## CoFeP in P6̄2m, hexagonal
r²SCAN results
real part of the dielectric function at 633 nm: 9.1
Im(ε) at 633 nm: 25

## BiSnBa₂As in P2₁/m, monoclinic
r²SCAN+rVV10 results
real part of the dielectric function at 633 nm: 12
Im(ε) at 633 nm: 9.4

## GaHf₅ in Cmmm, orthorhombic
r²SCAN results
real part of the dielectric function at 633 nm: -5.5
Im(ε) at 633 nm: 21

## IrMoHf₂ in P4/mmm, tetragonal
r²SCAN results
real part of the dielectric function at 633 nm: -2.3
Im(ε) at 633 nm: 17

## BiSn₃Pt₄La₂ in P4̄m2, tetragonal
r²SCAN results
real part of the dielectric function at 633 nm: -3.6
Im(ε) at 633 nm: 13

## AlAu₆Ba₂Ge in Immm, orthorhombic
r²SCAN results
real part of the dielectric function at 633 nm: -4.6
Im(ε) at 633 nm: 11

## SnHf₃C in Cmcm, orthorhombic
r²SCAN results
real part of the dielectric function at 633 nm: 3.8
Im(ε) at 633 nm: 16

## Ba2Mg6In in C2/m
r²SCAN results
real part of the dielectric function at 633 nm: -10
Im(ε) at 633 nm: 16

## PtRu₅Sc₆ in Immm, orthorhombic
r²SCAN results
real part of the dielectric function at 633 nm: 2.9
Im(ε) at 633 nm: 13

## CoY₂B₁₀ in Pbam, orthorhombic
r²SCAN results
real part of the dielectric function at 633 nm: 9.2
Im(ε) at 633 nm: 11

## Zr4InC2Se in P-6m2
r²SCAN results
real part of the dielectric function at 633 nm: 2.8
Im(ε) at 633 nm: 18

## Zr3NiIr2Zn2In in Amm2
r²SCAN results
real part of the dielectric function at 633 nm: 5.6
Im(ε) at 633 nm: 24

## Zr8O3N in C2/m
r²SCAN results
real part of the dielectric function at 633 nm: 1.5
Im(ε) at 633 nm: 17

## Pt₈Pd₂Ta in C2/m, monoclinic
r²SCAN results
real part of the dielectric function at 633 nm: -17
Im(ε) at 633 nm: 27

## In₂HgTe₂ in P2₁/m, monoclinic
r²SCAN+rVV10 results
real part of the dielectric function at 633 nm: 8.8
Im(ε) at 633 nm: 15

## Mo₄V₅Ta in P4/mmm, tetragonal
r²SCAN results
real part of the dielectric function at 633 nm: 0.08
Im(ε) at 633 nm: 27

## BiSn₂CoLa in P4/mmm, tetragonal
r²SCAN+rVV10 results
real part of the dielectric function at 633 nm: -2.8
Im(ε) at 633 nm: 28

## AlPt₂Pd₃ in Cmmm, orthorhombic
r²SCAN results
real part of the dielectric function at 633 nm: -13
Im(ε) at 633 nm: 21

## Au₃Y in Pm3̄n, cubic
r²SCAN results
real part of the dielectric function at 633 nm: 0.67
Im(ε) at 633 nm: 22

## Sc2Pd4GaAl in P4/mmm
r²SCAN results
real part of the dielectric function at 633 nm: -5.3
Im(ε) at 633 nm: 6.3

## InZn₃Zr₁₂ in P4/mmm, tetragonal
r²SCAN results
real part of the dielectric function at 633 nm: -5.6
Im(ε) at 633 nm: 23

## Ba2Au4Ga3Sb in P-4m2
r²SCAN results
real part of the dielectric function at 633 nm: -7.6
Im(ε) at 633 nm: 22

## Sn₃RuBa in I4mm, tetragonal
r²SCAN results
real part of the dielectric function at 633 nm: -2.1
Im(ε) at 633 nm: 14

## IrZr in Cmcm, orthorhombic
r²SCAN results
real part of the dielectric function at 633 nm: 5.2
Im(ε) at 633 nm: 25